{"compound": "GeSi3C3Sn", "space_group": "P3m1", "method": "GFN1-xTB (tight binding)", "density of states N(E) averaged over approximately E_F ± 0.4 eV [states/eV per atom]": 0.119}
{"compound": "Sc3Te2S2", "space_group": "P-1", "system": "P substituting for S, 1 in 10", "method": "DFT (PBEsol)", "density of states N(E) averaged over approximately E_F ± 0.4 eV [states/eV per atom]": 0.287}